Simulation summary

GaMoNbSc in P4mm, #99, +0.5% biaxial strain in the (110) plane by r2SCAN-L => density of states within about 0.2 eV of the Fermi level 0.714 states/eV per atom, mean Fermi velocity 3.102 10⁵ m/s, energy relative to the unstrained cell 0.875 meV/atom, mean in-plane stress, positive in tension 0.954 GPa
PdCuO2 in C2/m by SG4 => density of states within about 0.2 eV of the Fermi level 0.169 states/eV per atom
CoIrSc2 in Fm-3m, #225 by LAK => density of states within about 0.2 eV of the Fermi level 0.287 states/eV per atom, mean Fermi velocity 4.535 10⁵ m/s, spin polarisation near the Fermi level 9.44 %, largest spin moment on one atom 1.460 μB
Pd3Si2 in R-3m by PBEsol => density of states within about 0.2 eV of the Fermi level 0.474 states/eV per atom
L10 IrV in P4/mmm, #123 by PBEsol+D3(BJ)-ATM => density of states within about 0.2 eV of the Fermi level 1.050 states/eV per atom, mean Fermi velocity 4.638 10⁵ m/s
ZnHf2N in P63/mmc, #194 by LDA => density of states within about 0.2 eV of the Fermi level 0.406 states/eV per atom
Nb4Mo3Ni in Pmmm by r²SCAN => density of states within about 0.2 eV of the Fermi level 0.890 states/eV per atom
AgWNbTi in Pmmm, #47 by HSE06 => density of states within about 0.2 eV of the Fermi level 0.740 states/eV per atom, mean Fermi velocity 3.980 10⁵ m/s